Calculated properties

Within r²SCAN, AlGa2Zr2 (space group C2/m) is found to have an interband contribution to ε2 at 0.5 eV of 52, an interband contribution to ε2 at 0.75 eV of 32, an interband contribution to ε2 at 1 eV of 25, an interband contribution to ε2 at 1.25 eV of 23, an interband contribution to ε2 at 1.5 eV of 24 and an interband contribution to ε2 at 2 eV of 20.